Computed values

Task: estimate the r2SCAN ΔSCF result for an O atom (neighbours Zn at 1.96 Å (which has 4 O), Zn at 2.02 Å (4 O), In at 2.26 Å (5 O), In at 2.27 Å (6 O); 2.52 Å from the defect) at an O vacancy (charge +2; the missing O was bonded to 2 In and 1 Zn; nearest metals In at 2.1 Å, Zn at 2.2 Å, In at 2.3 Å, Zn at 2.9 Å and In at 2.9 Å) in indium zinc oxide (amorphous, 1 In per 1 Zn) (remark: not checked against measurements; a learned potential made the glass; without the cell's charged background, about 0.2 eV higher per unit of positive charge).
Answer: O 1s XPS binding energy shift vs. the mean over O atoms in the defect-free film 0.34 eV

Q: What does HSE06 on r2SCAN geometries give for an O atom (bonded to 1 In and 3 Zn at 1.95 to 2.27 Å) in a-In–Ga–Zn–O with cation ratio In:Ga:Zn = 2:1:3 (defect-free, quenched sample 1) (remark: such values missed their lab check; a learned potential made the glass)?
A: The C_Q (e²qQ/h) of ¹⁷O is 5.18 MHz.